barium strontium iron oxide BaSr$_{2}$Fe$_{2}$O$_{6}$ (I4/mmm) | r2SCAN+U | bulk modulus B$_{0}$ 116 GPa
intermetallic Ti$_{2}$W$_{5}$ (R-3m) | DFT (r2SCAN) | intraband plasma frequency 5.46 eV | rms electron group velocity at E$_{F}$ 4.89 ×10⁵ m/s | resistivity–mean free path product (ρλ) 8.47 ×10⁻¹⁶ Ω m² | ω$_{p}$,min 5.19 eV | largest principal value of ω$_{p}$ 5.60 eV | ρλ product along the best axis 8.19 ×10⁻¹⁶ Ω m²
Ba4MgPu3O12 (C2/m) | r2SCAN+U | E$_{f}$ -3.2 eV atom⁻¹
PNH$_{2}$F$_{2}$ (P2$_{1}$/c) | r2SCAN+rVV10 | calculated band gap 4.8 eV
intermetallic HfGa$_{2}$ (Cmmm) | DFT (r2SCAN) | L* (CIELAB colour) 79 | CIE 1976 a* coordinate 1 | CIE b* -1 | C* (CIELAB color) 1
zirconium lead phosphide Zr$_{5}$Pb$_{3}$P (P6$_{3}$/mcm) | DFT (r2SCAN) | average imaginary part of the interband relative permittivity (800–2500 nm) 27
KFeSe$_{2}$O$_{8}$ (R-3) | r2SCAN+U | net magnetization 0.0 μ_B/atom
Gd8Rh5C12 (C2/m) | DFT (r2SCAN) | largest spin magnetic moment in an atom-centered sphere 6.98 Bohr magnetons
strontium nickel germanide Sr$_{2}$Ni$_{2}$Ge (R-3m) | r2SCAN+rVV10 | mean atomic volume 26 Å³ per atom
intermetallic SrMg$_{11}$ (I4$_{1}$/amd) | DFT (r2SCAN) | E$_{f}$ 0.0 eV atom⁻¹
yttrium cobalt nickel boride YCo$_{2}$NiB (P4/mmm) | DFT (r2SCAN) | real relative permittivity (n² − k²) at 633 nm -1.1 | ε$_{2}$ at 633 nm 16
cadmium zinc nickel fluoride CdZnNi$_{2}$F$_{8}$ (Cmmm) | r2SCAN+U | electron density-of-states effective mass 0.49 m0 | effective density of states for electrons at T = 300 K 8.5e+18 cm⁻³ | energy separation to the next conduction band of the same spin 0.77 eV | m$_{h}$ 3.5 m0 | DOS effective mass m*$_{DOS}$ (holes) 3.2 m0 | effective density of states for holes at T = 300 K 1.4e+20 cm⁻³
calcium tungsten oxide CaWO$_{4}$ (Cmc2$_{1}$) | DFT (r2SCAN) | average partial charge on calcium by Bader partitioning 1.65 e | average partial charge on tungsten by Bader partitioning 3.17 e | average partial charge on oxygen by Bader partitioning -1.21 e
dysprosium cobalt gallium sulfide Dy$_{3}$CoGaS$_{7}$ (P6$_{3}$) | DFT (r2SCAN) (remark: 4f levels left out) | calculated smallest direct band-gap energy E$_{g}$,dir 0.66 eV
SmCsGeS$_{4}$ (P2$_{1}$2$_{1}$2$_{1}$) | r2SCAN+rVV10 (remark: 4f levels left out) | energy above the convex hull 0.0 meV per atom | ρ 4.15 g/cc [expt.: density = 4.12 g/cm³ (orthorhombic, calculated from X-ray cell)]
potassium copper telluride KCu$_{3}$Te$_{2}$ (C2/m) | DFT (r2SCAN) | calculated min. direct gap (incl. SOC) 0.82 eV